Q: What does the RPA on formation and cohesion (on r2SCAN's orbitals) give for Zr2Mo2C3 in C2/m (remark: from hcp Zr)?
A: The ACFDT-RPA formation energy is -0.63 eV/atom.

Q: What does the RPA on formation and cohesion (on r2SCAN's orbitals) give for ZnAsP in I212121 (remark: from grey As)?
A: The ACFDT-RPA formation energy is -0.183 eV/atom.

Q: What does the RPA on formation and cohesion (on r2SCAN's orbitals) give for orthorhombic LaYO3 in Pnma?
A: The ACFDT-RPA formation energy is -3.75 eV/atom.

Task: estimate the the RPA on formation and cohesion (on r2SCAN's orbitals) result for Sr2LaIrO6 in R-3.
Answer: ACFDT-RPA formation energy -2.41 eV/atom